Simulation summary

Crystal & Symmetry & Theory & Remark & Magnetic moment [Bohr magnetons per atom] \\
\hline
LaCu$_3$S$_3$ & P$\bar{3}$1m & HSE & - & 0.0 \\
NaAgGa2O4 & P-3m1 & r2SCANh & - & 0.0 \\
SrSmGa$_3$O$_7$ & Cmm2 & r²SCAN & 4f moments left out & 0.0 \\
HoGa & Cmcm & optB86b-vdW & 4f moments left out & 0.0 \\
AgCuZnSiTe$_4$ & I$\bar{4}$ & r²SCAN & - & 0.0 \\
In$_3$CrO$_6$ & R$\bar{3}$ & r²SCAN & the magnetic order is undecided & 0.0 \\
TaCo$_5$ & Cmmm & r2SCAN+rVV10 & - & 1.1 \\
Nb$_5$Si$_2$As & I4/mcm & r²SCAN & - & 0.0 \\
IrAl2Si2 & C2/m & GGA-PBEsol & - & 0.0 \\
RbCu$_5$Se$_3$ & Pmma & r²SCAN & - & 0.0 \\
ThAgSn$_2$ & I4/mmm & r²SCAN & - & 0.0 \\
ZrGeSb & P4/nmm & GGA-PBEsol & - & 0.0 \\